Computed values

indium gallium zinc oxide (space group R3m), Co_Ga, RTA solution at 300 K, ordered approximant, uncharged defects at 1 x 10^20/cm3, 2 unpaired e⁻ per defect | HSE06 (partly with r2SCAN force constants) + T-matrix and Boltzmann transport (remark: the same calculation in r2SCAN missed its lab check; leaves out scattering by the defect's spin or reorientation; the real, disordered material conducts heat much less well) | MFP below which phonons contribute 50% of the lattice thermal conductivity: 150 nm